Calculated properties

When monoclinic Sc2CaSrN2O2 [Pm] is calculated with r2SCAN, the density ρ is 3.468 g/cc, the ⟨d_NN⟩ is 2.124 Å, the length of lattice vector a is 5.436 Å, the lattice parameter b is 3.636 Å, the c is 6.724 Å and the ∠(a, c) of the conventional cell is 90.19 deg.
We ran r²SCAN+D3(BJ) on monoclinic LuYLaF3Br6 [Cm] and found that its density ρ is 4.437 g/cc, its ⟨d_NN⟩ is 2.464 Å, its length of lattice vector a is 6.068 Å, its lattice parameter b is 12.72 Å, its c is 9.487 Å and its ∠(a, c) of the conventional cell is 106.3 deg.
When monoclinic Zn2SnK2Te4 [C2/m] is calculated with HSE06, the density ρ is 4.637 g/cc, the ⟨d_NN⟩ is 2.924 Å, the length of lattice vector a is 16.80 Å, the lattice parameter b is 4.458 Å, the c is 8.534 Å and the ∠(a, c) of the conventional cell is 110.1 deg.
When monoclinic ordered SnSe0.5S0.5 [C2/m] is calculated with r2SCAN, the density ρ is 5.590 g/cc, the ⟨d_NN⟩ is 2.930 Å, the length of lattice vector a is 13.90 Å, the lattice parameter b is 4.182 Å, the c is 7.228 Å and the ∠(a, c) of the conventional cell is 99.82 deg.
We ran r2SCAN on tetragonal TiHfCN [I4_1md] and found that its density ρ is 9.511 g/cc, its ⟨d_NN⟩ is 2.190 Å, its length of lattice vector a is 4.448 Å, its c is 8.908 Å and its mean bond length between the Ti site and its 6 nearest neighbours is 2.216 Å.
We ran HSE06 on monoclinic GaInY4N6 [P2/m] and found that its density ρ is 6.502 g/cc, its ⟨d_NN⟩ is 2.335 Å, its length of lattice vector a is 5.855 Å, its lattice parameter b is 3.386 Å, its c is 8.040 Å and its ∠(a, c) of the conventional cell is 90.15 deg.
We ran r2SCAN on HfMoSn2S8 [C2/m] and found that its density ρ is 4.600 g/cc, its ⟨d_NN⟩ is 2.485 Å, its length of lattice vector a is 12.62 Å, its lattice parameter b is 7.418 Å, its c is 7.089 Å and its ∠(a, c) of the conventional cell is 123.3 deg.
We ran r2SCAN on rhombohedral Pt3NiBa8 [R-3m] and found that its density ρ is 5.307 g/cc, its ⟨d_NN⟩ is 3.117 Å, its length of lattice vector a is 9.138 Å, its c is 22.62 Å, its average distance between Pt and its 6 nearest neighbours is 3.128 Å and its average distance between Ni and its 6 nearest neighbours is 3.110 Å.
We ran PBEsol on tetragonal Co2FeSb [I4/mmm] and found that its density ρ is 9.707 g/cc, its ⟨d_NN⟩ is 2.563 Å, its length of lattice vector a is 3.893 Å, its c is 6.672 Å and its mean bond length between the Co site and its 12 nearest neighbours is 2.626 Å.
When hexagonal ZnNb2C [P6_3/mmc] is calculated with r2SCAN, the density ρ is 7.522 g/cc, the ⟨d_NN⟩ is 2.345 Å, the length of lattice vector a is 3.137 Å, the c is 13.63 Å and the mean bond length between the Zn site and its 12 nearest neighbours is 2.994 Å.
When orthorhombic GeNb3C3Sn [Pmm2] is calculated with r²SCAN+rVV10, the density ρ is 6.257 g/cc, the ⟨d_NN⟩ is 2.149 Å, the length of lattice vector a is 3.469 Å, the lattice parameter b is 3.484 Å, the c is 11.11 Å and the average distance from the Nb site to the atoms in its nearest-neighbour shell is 2.082 Å.
We ran r2SCAN on cubic ordered Mg0.25Zn0.75Se [P-43m] and found that its density ρ is 4.717 g/cc, its ⟨d_NN⟩ is 2.474 Å, its length of lattice vector a is 5.737 Å and its mean bond length between the Se site and its 4 nearest neighbours is 2.485 Å.
We ran r2SCAN on BaCd2F6 [Immm] and found that its density ρ is 5.819 g/cc, its ⟨d_NN⟩ is 2.369 Å, its length of lattice vector a is 4.045 Å, its lattice parameter b is 5.734 Å, its c is 11.71 Å and its mean bond length between the Cd site and its 8 nearest neighbours is 2.384 Å.
We ran r2SCAN on orthorhombic B4PAsSb2 [Pmm2] and found that its density ρ is 5.344 g/cc, its ⟨d_NN⟩ is 2.123 Å, its length of lattice vector a is 3.499 Å, its lattice parameter b is 3.502 Å, its c is 9.957 Å and its mean bond length between the B site and its 4 nearest neighbours is 2.150 Å.
We ran r2SCAN on cubic In2LiPd [Fm-3m] and found that its density ρ is 8.095 g/cc, its ⟨d_NN⟩ is 2.838 Å, its length of lattice vector a is 6.553 Å and its mean bond length between the Li site and its 8 nearest neighbours is 2.838 Å.
We ran r2SCAN on omega-Nb [P6/mmm] and found that its density ρ is 8.393 g/cc, its ⟨d_NN⟩ is 2.661 Å, its length of lattice vector a is 4.892 Å, its c is 2.661 Å and its average distance from the Nb site to the atoms in its nearest-neighbour shell is 2.995 Å. Measurements on Nb (bcc, Im-3m) find a density of 8.56 g/cm³ (polycrystal, 298 K, as-deposited CVD at 1150 C).
We ran PBEsol on hexagonal NiCoP and found that its density ρ is 7.888 g/cc, its ⟨d_NN⟩ is 2.198 Å, its length of lattice vector a is 5.754 Å, its c is 3.273 Å and its mean bond length between the Co site and its 11 nearest neighbours is 2.489 Å.
We ran PBEsol on rhombohedral Na2H6GeO6 [R-3] and found that its density ρ is 2.954 g/cc, its ⟨d_NN⟩ is 1.250 Å, its length of lattice vector a is 6.016 Å, its c is 11.87 Å and its mean bond length between the Na site and its 18 nearest neighbours is 2.741 Å.
We ran r2SCAN on rhombohedral CuLa [R-3m] and found that its density ρ is 6.419 g/cc, its ⟨d_NN⟩ is 2.766 Å, its length of lattice vector a is 4.330 Å, its c is 19.36 Å and its mean bond length between the La site and its 6 nearest neighbours is 3.049 Å.
We ran r2SCAN on Sr2PdPt [R3m] and found that its density ρ is 5.866 g/cc, its ⟨d_NN⟩ is 2.898 Å, its length of lattice vector a is 4.471 Å, its c is 23.39 Å and its mean bond length between the Pt site and its 3 nearest neighbours is 2.581 Å.
We ran PBEsol on DyCoSi3 [I4mm] and found that its density ρ is 6.710 g/cc, its ⟨d_NN⟩ is 2.343 Å, its length of lattice vector a is 3.988 Å, its c is 9.513 Å and its mean bond length between the Co site and its 5 nearest neighbours is 2.211 Å.
We ran r2SCAN on orthorhombic Pd2CaSrO6 [Amm2] and found that its density ρ is 6.175 g/cc, its ⟨d_NN⟩ is 2.089 Å, its length of lattice vector a is 7.495 Å, its lattice parameter b is 3.133 Å, its c is 9.999 Å and its average distance between Ca and its 8 nearest neighbours is 2.444 Å.
When orthorhombic SnGaZn [Fmmm] is calculated with r2SCAN, the density ρ is 6.843 g/cc, the ⟨d_NN⟩ is 2.804 Å, the length of lattice vector a is 5.120 Å, the lattice parameter b is 9.459 Å, the c is 10.17 Å and the mean bond length between the Zn site and its 10 nearest neighbours is 2.853 Å.
When CsZnAs [Cmcm] is calculated with HSE06, the density ρ is 4.835 g/cc, the ⟨d_NN⟩ is 2.932 Å and the average distance between As and its 3 nearest neighbours is 2.472 Å.
We ran r2SCAN on tetragonal PtCoMg2Sb2 [P-4m2] and found that its density ρ is 7.784 g/cc, its ⟨d_NN⟩ is 2.598 Å, its average distance between Co and its 8 nearest neighbours is 2.622 Å and its average distance between Pt and its 8 nearest neighbours is 2.713 Å.
We ran r2SCAN on hexagonal Nb5Ti [P-6m2] and found that its density ρ is 7.821 g/cc, its ⟨d_NN⟩ is 2.675 Å, its length of lattice vector a is 4.841 Å, its c is 5.359 Å, its average distance between Ti and its 11 nearest neighbours is 2.939 Å and its average distance between Nb and its 11 nearest neighbours is 2.974 Å.
We ran r2SCAN on BaWO4 [I41/amd] and found that its density ρ is 5.514 g/cc, its ⟨d_NN⟩ is 1.941 Å, its length of lattice vector a is 8.032 Å, its c is 7.192 Å and its minimum W–neighbor distance d_min is 1.790 Å. Experiment gives BaWO4 (tetragonal, I41/a) a density of 6.4 g/cm³.
We ran PBEsol on tetragonal GaCuLa4 [P4/mmm] and found that its density ρ is 7.072 g/cc, its ⟨d_NN⟩ is 3.133 Å, its length of lattice vector a is 3.764 Å, its c is 11.42 Å and its mean bond length between the Ga site and its 8 nearest neighbours is 3.145 Å.
We ran r2SCAN on MgPb4Se2Te3 [R3m] and found that its density ρ is 5.711 g/cc, its ⟨d_NN⟩ is 2.921 Å, its length of lattice vector a is 4.499 Å, its c is 69.37 Å and its mean bond length between the Pb site and its 4 nearest neighbours is 3.082 Å.
When BaSrTlTaO6 [F-43m] is calculated with r2SCAN, the density ρ is 7.993 g/cc, the ⟨d_NN⟩ is 2.196 Å, the length of lattice vector a is 8.373 Å, the average distance between Sr and its 12 nearest neighbours is 2.963 Å and the average distance between Ba and its 12 nearest neighbours is 2.963 Å.
When monoclinic Sc6As2PSb3 [C2/m] is calculated with PBEsol, the density ρ is 5.208 g/cc, the ⟨d_NN⟩ is 2.724 Å, the length of lattice vector a is 6.766 Å, the lattice parameter b is 11.71 Å, the c is 6.939 Å and the ∠(a, c) of the conventional cell is 109.0 deg.
We ran r2SCAN on monoclinic Sn2Zn3SiP6 [C2] and found that its density ρ is 4.216 g/cc, its ⟨d_NN⟩ is 2.344 Å, its length of lattice vector a is 12.40 Å, its lattice parameter b is 5.532 Å, its c is 7.845 Å and its ∠(a, c) of the conventional cell is 108.6 deg.